Calculated properties

According to r²SCAN+rVV10, a neutral H vacancy in Cs$_4$HF$_3$ (Pm$\bar{3}$m) (32-site supercell) has a computed widest gap in the density of states around E$_F$ of 2.189 eV and a computed occupied-unoccupied gap of 0.607 eV.
According to HSEsol, the (110) surface of CoSn4 (Ccce) (5.4 Å film) has a work function Φ of 4.5 eV.